Al5NP4 (Imm2) was studied in PET-MAD-S 1.6 (machine-learned potential), where its V/N equals 18.1 Å³ per atom.
A (010)-oriented surface of Co5Cr (Cm) (film 7.4 angstroms in thickness) was studied in DFT-r2SCAN (remark: doubtful: the cells may be in different spin or electronic states, so their differences needn't come from the stated change), where its spin polarization near the Fermi level equals -50.88 % and its largest atomic spin magnetic moment equals 3.642 μB.
Within vdW-DF, a neutral bismuth monovacancy in Ge2BiGaTe5 (R3m) (36-atom supercell) (remark: doubtful) is found to have an electronic density of states near the Fermi level (within about 0.4 eV) of 0.448 states/eV per atom.
A neutral antimony monovacancy (site 1 of 4) in Sb8Se3 (C2/m) (Se-rich limit, 44-atom supercell) was studied in BEEF-vdW (remark: doubtful: it includes the strain energy of another functional's geometry), where its formation enthalpy equals 0.84 eV.